DFT results

r2SCAN+rVV10 predicts that amorphous Hf17.5Zr12.6Mg4.9O65 (remark: a learned potential made the glass) has a density of 7.344 g/cm^3, an elastic modulus of 139.872 GPa, a mean cation coordination number of 6.243, a mean bond length of 2.105 Å and a formation energy of -3.619 eV atom⁻¹.
r2SCAN+rVV10 gives amorphous Si21P7.5Al4.3O67.2 (remark: a learned potential made the glass) a density of 2.330 g/cm^3, an elastic modulus of 62.685 GPa, a mean cation coordination number of 4.035, a mean bond length of 1.620 Å and a formation energy of -2.805 eV atom⁻¹.